[rMS-RPBEl] tetragonal Sc2ZrTiAu8 intermetallic (space group I4/mmm, #139): theoretical E_gap = 0.0 eV